{"compound": "rhombohedral KTiTe2", "space_group": "R3m", "method": "TPSS", "density of states within about 0.2 eV of the Fermi level [states/eV per atom]": 0.613, "mean Fermi velocity [10⁵ m/s]": 1.056, "spin polarisation near the Fermi level [%]": 98.70, "largest spin moment on one atom [μB]": 0.880}
{"compound": "BiOBr", "system": "nanosheet, using the BiOCl cell parameters", "method": "SCAN", "electron affinity [eV]": 4.7}
{"compound": "trigonal Ca2MnS3", "space_group": "P-3m1", "method": "DD-PBE0", "remark": "not the ground state", "net moment [μB/atom]": 0.8}
{"compound": "tetragonal Ba2CoCuN", "space_group": "P4/mmm", "system": "using the Ba2CoAuN cell parameters", "method": "r²SCAN", "remark": "doubtful", "largest spin moment on one atom [μB]": 0.218}
{"compound": "RuFeNi4", "space_group": "Pmmm", "method": "r²SCAN", "density of states within about 0.2 eV of the Fermi level [states/eV per atom]": 0.926, "spin polarisation near the Fermi level [%]": -17.57, "largest spin moment on one atom [μB]": 3.042}
{"compound": "rhombohedral Sc4PdPt3", "space_group": "R-3m", "method": "MACE-MPA-0 (machine-learned potential)", "remark": "without LO-TO splitting", "top optical phonon [cm-1]": 217}
{"compound": "Ag2CO3", "space_group": "P21/m", "method": "DD-r2SCANH", "computed band gap [eV]": 2.5, "lab value": "band gap = 2.5 eV (monoclinic)"}
{"compound": "cubic LiBa4Nb3O12", "space_group": "Im-3m", "method": "evGW@r2SCAN", "computed band gap [eV]": 4.7}
{"compound": "orthorhombic CrNi3As2", "space_group": "Ibam", "method": "GGA-PBEsol", "lowest optical phonon at the zone centre (negative if imaginary) [cm⁻¹]": -146.1}
{"compound": "orthorhombic LuInS3", "space_group": "Cmc2_1", "method": "HSE06+D3(BJ)", "remark": "doubtful: it includes the strain energy of another functional's geometry", "energy of formation [eV/atom]": -1.6}
{"compound": "monoclinic ordered GaGeTe0.75S0.25", "space_group": "Pm", "method": "rev-vdW-DF2", "energy of formation [eV/atom]": -0.3}
{"compound": "Pb2Mg6Se4Te3S", "space_group": "Fmm2", "method": "r²SCAN", "remark": "doubtful", "hole mass (harmonic mean over directions) [m_e]": 2.103}
{"compound": "rhombohedral Hf2Si5C7", "space_group": "R3m", "method": "r²SCAN", "energy of formation [eV/atom]": -0.2}
{"compound": "trigonal HgZn5S5Se", "space_group": "P3m1", "method": "WC", "hole mass (harmonic mean over directions) [m_e]": 0.427}
{"compound": "monoclinic ordered Si1.5Ge0.5C3", "space_group": "Cm", "system": "[100] axis strained by +2.4%, remaining dimensions unchanged", "method": "WC", "computed band gap [eV]": 0.3}
{"compound": "orthorhombic CoPt5", "space_group": "Amm2", "method": "EAM (force field)", "bulk modulus [GPa]": 256}
{"compound": "tetragonal V5MoC4", "space_group": "P4/m", "method": "SevenNet-l3i5 (machine-learned potential)", "energy of formation [eV/atom]": -0.3}
{"compound": "triclinic Zr3Au3Zn3Al2Ga", "space_group": "P-1", "method": "BEEF-vdW", "computed band gap [eV]": 0.0}
{"compound": "Nb2V3Mo", "space_group": "R-3m", "system": "-3% biaxial strain in the (0001) plane", "method": "mBEEF", "volume [Å³/atom]": 15}
{"compound": "trigonal RbInMo2O8", "space_group": "P-3m1", "method": "HSE", "energy of formation [eV/atom]": -2.0}
{"compound": "rhombohedral Na4ZnAs2", "space_group": "R-3m", "method": "GGA-PBEsol", "volume [Å³/atom]": 27}
{"compound": "Ni3In", "space_group": "P63/mmc", "system": "at 8 GPa", "method": "BEEF-vdW", "net moment [μB/atom]": 0.1}
{"compound": "rhombohedral Sc4Ru", "space_group": "R-3m", "method": "SevenNet-0 (machine-learned potential)", "lowest optical phonon at the zone centre (negative if imaginary) [cm⁻¹]": 22.96}
{"compound": "monoclinic Y3ScGa4O12", "space_group": "Pm", "method": "r²SCAN", "hole mass (harmonic mean over directions) [m_e]": 1.266, "shear modulus (Hill average) [GPa]": 92.31, "Young's modulus (Hill average) [GPa]": 240.3, "Poisson's ratio (Hill average)": 0.302, "longitudinal speed of sound in a polycrystal [km/s]": 7.333}